Simulation summary

- Ru(0001) (clean) vs. a-SiO₂ (4.1 OH nm⁻²), initial uptake of (ethylcyclopentadienyl)(pyrrolyl)ruthenium after the inhibitor aniline (100 Pa; a layer with a one-molecule gap in each cell wherever it stays), precursor at 10 Pa: transition-state theory on r2SCAN+rVV10 (no better than guessing on published processes) (remark: this method missed its lab check on sticking probabilities; first steps on ideal surfaces, not a film's selectivity; one patch of a glass that a learned potential made; the slab has a lower form; this approach missed its lab check on selectivity; uptake on Ru(0001) may be too high; uptake on SiO2 is rough) base-10 logarithm of the uptake rate on Ru(0001) relative to SiO₂ at 250 °C 5.8, base-10 logarithm of the uptake rate on Ru(0001) relative to SiO₂ at 350 °C 4.9